First-principles data

* Ni3ZnAl2 (P4/mmm, tetragonal): MACE-MPA-0 (machine-learned potential) elastic constant C44 110.2 GPa, ν_H 0.337
* LaGdCo6B4 (P6/mmm): r2SCAN meta-GGA (remark: doubtful) elastic constant C44 126.8 GPa, highest phonon frequency at q = 0 for the cell used in the calculation 601.3 cm⁻¹, mixing energy relative to GdCo3B2 and LaCo3B2 in the P6/mmm structure -1.876 meV/atom, ν_H 0.244, longitudinal sound velocity v_l (polycrystalline) 6.559 km s⁻¹, v_t (polycrystal) 3.816 km s⁻¹
* PdCuPO (P4/nmm, tetragonal): MACE-MPA-0 (machine-learned potential) elastic constant C44 21.92 GPa, ν_H 0.352, longitudinal sound velocity v_l (polycrystalline) 4.892 km s⁻¹, v_t (polycrystal) 2.340 km s⁻¹, Debye temperature from elastic constants 314.0 K
* Na2PtI6 (R-3): PET-OMat-S+D3(BJ) (machine-learned potential) elastic constant C44 10.77 GPa, ν_H 0.291
* ScTiAg4Al2 (P4/mmm): PET-OMat-S (machine-learned potential) elastic constant C44 62.03 GPa, ν_H 0.370, longitudinal sound velocity v_l (polycrystalline) 4.497 km s⁻¹, v_t (polycrystal) 2.041 km s⁻¹, Debye temperature from elastic constants 264.7 K
* Cs3HF2 (P-3m1, trigonal): PET-MAD-S 1.6 (machine-learned potential) elastic constant C44 14.22 GPa, ν_H 0.263, longitudinal sound velocity v_l (polycrystalline) 2.713 km s⁻¹, v_t (polycrystal) 1.539 km s⁻¹, Debye temperature from elastic constants 166.7 K
* ordered In0.8Al0.2P (R3m, rhombohedral): PET-OMAD-S (machine-learned potential) elastic constant C44 28.59 GPa, ν_H 0.295, Vickers hardness H_V from an empirical formula 4.916 GPa, longitudinal sound velocity v_l (polycrystalline) 5.061 km s⁻¹, v_t (polycrystal) 2.729 km s⁻¹, Debye temperature from elastic constants 312.9 K
* IrGa2 (P-62m, hexagonal): PET-MAD-S 1.6 (machine-learned potential) elastic constant C44 61.02 GPa, ν_H 0.357, longitudinal sound velocity v_l (polycrystalline) 4.245 km s⁻¹, v_t (polycrystal) 2.004 km s⁻¹, Debye temperature from elastic constants 274.1 K